Q: What does PBE give for CrMoN2 [R-3m] (remark: not the ground state)?
A: The net magnetic moment is 0.70 μB per atom.

Q: What does PBE give for ordered Sn0.5Ge0.5 [P63mc]?
A: The density is 5.309 g/cm³, the mean distance to the nearest neighbour is 2.685 Å, the lattice constant a is 4.380 Å, the lattice constant c is 7.203 Å and the mean distance from the Sn site to its 4 nearest neighbours is 2.689 Å.

Task: estimate the optB88-vdW result for a free-standing 2D crystal of ZrHfS2Se2.
Answer: ionization potential 6.06 eV

Q: What does MS2 give for HfGeO4 [Cmmm] (remark: doubtful: it includes the strain energy of another functional's geometry)?
A: The formation energy is -2.69 eV per atom.